compound  symmetry  system  theory  result
WMoSi4  C2/m  (100) surface, 7.9 Å film  DFT-PBEsol  calculated band gap 0.0 eV
TaInPI  P3m1, trigonal  2D form, layer count 2  rev-vdW-DF2  density of states within about 0.2 eV of the Fermi level 0.571 states/eV per atom